With HSE06, we obtain for the (C_Si + O_C) complex in 4H-SiC (4H polytype, charge +1, spin 1/2, on the hexagonal site of C and the quasi-cubic site of Si, about Cs symmetry, nucleus: Si with 4 C at 1.87 to 1.93 Å, 3.04 Å from the atom with the most spin, mean of 2 alike) (remark: the isotropic part lacks core polarization) a ²⁹Si A-tensor principal component of least magnitude of -13.2 MHz, a ²⁹Si hyperfine parameter A_2 (principal values ordered by magnitude) of -13.9 MHz and a largest-magnitude principal value of the ²⁹Si hyperfine tensor of -20.0 MHz.